{"formula": "Si2CGe(10-10) slab", "sg": "#186", "case": "film thickness 11.8 Å", "xc": "PBEsol", "DOS near EF (about ±0.2 eV) [states/eV per atom]": 0.265}
{"formula": "ScInN2", "sg": "P4/mmm", "case": "(110) surface, 9.2 Å film", "xc": "PBE", "specific surface energy [J/m²]": 0.9}
{"formula": "LaSi2TaO8(100) slab", "sg": "#119", "case": "film thickness 10.3 Å", "xc": "PBE", "valence band maximum below the vacuum level [eV]": 7.0}
{"formula": "InGaS2", "sg": "#187", "case": "neutral vacancy on the gallium sublattice (VGa), 32-atom supercell", "xc": "PBE+D3(BJ)", "remark": "doubtful", "max. displacement of host atoms [Å]": 1.017}
{"formula": "FeCoNi", "sg": "#156", "case": "platinum substituting for iron (PtFe), on 1 of 9 sublattice sites", "xc": "r²SCAN", "DOS near EF (about ±0.4 eV) [states/eV per atom]": 0.927, "degree of spin polarisation around EF [%]": -70.95, "net spin magnetization integrated over the cell [μB]": 46.13, "highest spin magnetic moment among all atomic sites [μB]": 2.914}
{"formula": "TaW3Si8", "sg": "#65", "xc": "PBE", "remark": "doubtful: it includes the strain energy of another functional's geometry", "formation energy per atom [eV per atom]": -0.3}
{"formula": "Y3LuN4", "sg": "Pm-3m", "xc": "PBE", "Debye temperature derived from elastic moduli [K]": 566.1, "frequency of the highest optical mode at Γ in the computed cell [1/cm]": 445.3}
{"formula": "In3NAs2", "sg": "#156", "xc": "LDA", "volume [Å3/atom]": 23}
{"formula": "TiNbB2", "sg": "#38", "case": "neutral vacancy on the boron sublattice (VB) (site 2 of 2), 28-atom supercell", "xc": "r²SCAN", "remark": "doubtful: the average over energy may be far from the value at the Fermi level itself, and can even change the other way", "DOS near EF (about ±0.4 eV) [states/eV per atom]": 0.421}
{"formula": "CoNiCu", "sg": "#107", "case": "neutral vacancy on the nickel sublattice (VNi), 27-atom cell, chemical potentials of the pure elements", "xc": "PBEsol", "energy of formation [eV]": 1.8}
{"formula": "AlB2N3", "sg": "Cc", "case": "(010) surface, 8.0 Å film", "xc": "PBEsol", "valence band maximum below the vacuum level [eV]": 5.4}
{"formula": "InScO3", "sg": "C2/m", "case": "(001) surface, 13.1 Å film", "xc": "PBE", "valence band maximum below the vacuum level [eV]": 6.3}
{"formula": "Ga3As2P(100) slab", "sg": "#119", "case": "film thickness 4.0 Å", "xc": "PBEsol", "E_vac − E_CBM [eV]": 3.8}
{"formula": "TiTaAlC", "sg": "#164", "case": "neutral vacancy on the carbon sublattice (VC) (next to 6 Ti), 32-atom supercell", "xc": "PBEsol", "DOS near EF (about ±0.4 eV) [states/eV per atom]": 0.418}
{"formula": "SrLi3", "sg": "#225", "xc": "PBEsol", "remark": "doubtful", "direction-averaged Drude plasma frequency [eV]": 4.791}
{"formula": "NbNiAl2", "sg": "#119", "xc": "PET-OMat-S (machine-learned potential)", "isotropic shear modulus μ (Hill approximation) [GPa]": 46.22, "Young's modulus E in the Hill approximation [GPa]": 124.4, "single-crystal elastic constant C11 [GPa]": 186.6, "single-crystal elastic constant C12 [GPa]": 135.5, "single-crystal elastic constant C13 [GPa]": 99.75, "single-crystal elastic constant C33 [GPa]": 177.2}